formula, symmetry, method, shear modulus G [GPa], elastic modulus (E) [GPa]
orthorhombic LiO3Sb, "Pnna, #52", DFT (r2SCAN), 71, 176
Th(CN2)2, Fddd, r2SCAN+rVV10, 47, 126